Simulation summary

[r2SCAN (VASP, four layers)] oxygen on a monolayer of Co on Ir(111) at -3% strain (remark: may be unconverged): work function change at 1/4 ML = 0.54 eV
[the mean of r2SCAN and BEEF-vdW] O/Re(1 ML)/Ir/Pd(111) (ε = -4.9%) (remark: may be unconverged): work function change at 1/4 ML = 0.06 eV